According to PBE+rVV10L, a nanosheet of TiSnS₄ (C2/m, #12) (2-layer stack) has a workfunction of 6.35 eV.

At the DFT-PBEsol level, a (010) slab of ZrPtSi₂ (Pmc2₁, #26) (film thickness 20.8 Å) shows a workfunction of 3.10 eV.

At the DFT-PBEsol level, a (001) slab of Ru₂Si (Pnma, #62) (film thickness 11.1 Å) shows a workfunction of 4.70 eV.

According to rev-vdW-DF2, a nanosheet of CdCl2-type NiI₂ (4-layer stack) (remark: not the ground state) has a workfunction of 5.27 eV.